First-principles data

Compound  Symmetry  Theory  Result
Li3Cu2P2  P-4m2  DFT-r2SCAN  width of the clear window above the lowest plasmon 1.08 eV; width of the hyperbolic range of photon energy 0.00 eV; chroma C* 28; lightness L* 37; redness a* -3; yellowness b* -28
beta1-Cu3Al  No. 225  DFT-r2SCAN  width of the clear window above the lowest plasmon 0.01 eV; width of the hyperbolic range of photon energy 0.00 eV; chroma C* 48; lightness L* 91; redness a* 5; yellowness b* 48
BaNi2Te2  I4/mmm  DFT-r2SCAN  width of the clear window above the lowest plasmon 0.00 eV; width of the hyperbolic range of photon energy 0.07 eV; chroma C* 6; lightness L* 62; redness a* 6; yellowness b* 1
hexagonal SrPt3B2  No. 191  DFT-r2SCAN  width of the clear window above the lowest plasmon 0.00 eV; width of the hyperbolic range of photon energy 0.00 eV; chroma C* 2; lightness L* 81; redness a* 0.00; yellowness b* 2
rhombohedral K4H2Cl  No. 166  r²SCAN+rVV10  width of the clear window above the lowest plasmon 3.16 eV; width of the hyperbolic range of photon energy 1.02 eV; chroma C* 34; lightness L* 54; redness a* -30; yellowness b* 17
orthorhombic BaN2 (barium diazenide)  No. 62  r²SCAN+D3  width of the clear window above the lowest plasmon 0.00 eV; width of the hyperbolic range of photon energy 0.00 eV; chroma C* 48; lightness L* 85; redness a* -3; yellowness b* 48
hexagonal CaIrB  No. 187  DFT-r2SCAN  width of the clear window above the lowest plasmon 0.00 eV; width of the hyperbolic range of photon energy 0.37 eV; chroma C* 15; lightness L* 69; redness a* -4; yellowness b* -14
orthorhombic Ac2MgTe7  No. 65  r²SCAN+rVV10  width of the clear window above the lowest plasmon 0.00 eV; width of the hyperbolic range of photon energy 1.91 eV; chroma C* 37; lightness L* 68; redness a* 20; yellowness b* 32
Ta7O15  I-4m2  r²SCAN+rVV10  width of the clear window above the lowest plasmon 1.39 eV; width of the hyperbolic range of photon energy 1.46 eV; chroma C* 53; lightness L* 69; redness a* 9; yellowness b* 53
cubic LiAgSb  No. 216  DFT-r2SCAN  width of the clear window above the lowest plasmon 0.44 eV; width of the hyperbolic range of photon energy 0.00 eV; chroma C* 81; lightness L* 81; redness a* 5; yellowness b* 81
LiCa2CuSb4  Pm  r²SCAN+rVV10  width of the clear window above the lowest plasmon 0.00 eV; width of the hyperbolic range of photon energy 0.00 eV; chroma C* 22; lightness L* 76; redness a* -4; yellowness b* 21
KNa2Bi3  P4/mmm  r²SCAN+rVV10  width of the clear window above the lowest plasmon 0.24 eV; width of the hyperbolic range of photon energy 2.23 eV; chroma C* 1; lightness L* 88; redness a* 0.00; yellowness b* -1
monoclinic K3Cu4S4  No. 12  r²SCAN+rVV10  width of the clear window above the lowest plasmon 0.04 eV; width of the hyperbolic range of photon energy 1.20 eV; chroma C* 3; lightness L* 48; redness a* -3; yellowness b* -1
hexagonal Laves phase MoBe2  -  DFT-r2SCAN  width of the clear window above the lowest plasmon 0.00 eV; width of the hyperbolic range of photon energy 0.00 eV; lightness L* 81; least plasma energy over polarisations 3.38 eV
tetragonal Ni3GaAl3Si2  No. 119  DFT-r2SCAN  width of the clear window above the lowest plasmon 0.00 eV; width of the hyperbolic range of photon energy 0.00 eV; chroma C* 23; lightness L* 63; redness a* 23; yellowness b* -5
rhombohedral Rb4HCl2  No. 166  DFT-r2SCAN  width of the clear window above the lowest plasmon 3.20 eV; width of the hyperbolic range of photon energy 1.03 eV; chroma C* 55; lightness L* 47; redness a* 1; yellowness b* 55
orthorhombic Li2Al  No. 63  DFT-r2SCAN  width of the clear window above the lowest plasmon 0.00 eV; width of the hyperbolic range of photon energy 0.00 eV; chroma C* 3; lightness L* 79; redness a* 2; yellowness b* -2
monoclinic CaZr2Se4  No. 10  DFT-r2SCAN  width of the clear window above the lowest plasmon 0.30 eV; width of the hyperbolic range of photon energy 0.87 eV; chroma C* 11; lightness L* 61; redness a* -11; yellowness b* 1
tetragonal BaCdSb2  No. 139  DFT-r2SCAN  width of the clear window above the lowest plasmon 0.00 eV; width of the hyperbolic range of photon energy 1.12 eV; chroma C* 12; lightness L* 64; redness a* -2; yellowness b* -12
tetragonal Cs2AgCl4  No. 139  DFT-r2SCAN  width of the clear window above the lowest plasmon 0.19 eV; width of the hyperbolic range of photon energy 0.92 eV; chroma C* 24; lightness L* 29; redness a* 12; yellowness b* -21
orthorhombic KBi  No. 51  DFT-r2SCAN  width of the clear window above the lowest plasmon 0.00 eV; width of the hyperbolic range of photon energy 1.45 eV; chroma C* 1; lightness L* 79; redness a* -1; yellowness b* 1
KSrNb2O6  Fm-3m  DFT-r2SCAN  width of the clear window above the lowest plasmon 2.32 eV; width of the hyperbolic range of photon energy 0.00 eV; chroma C* 27; lightness L* 18; redness a* 8; yellowness b* -26
BaHfAs2  P63/mmc  r²SCAN+rVV10  width of the clear window above the lowest plasmon 0.11 eV; width of the hyperbolic range of photon energy 0.00 eV; chroma C* 9; lightness L* 69; redness a* -1; yellowness b* 9
tetragonal Rb2Na3Mg2Sb6  No. 99  DFT-r2SCAN  width of the clear window above the lowest plasmon 0.06 eV; width of the hyperbolic range of photon energy 1.33 eV; chroma C* 53; lightness L* 82; redness a* -11; yellowness b* 52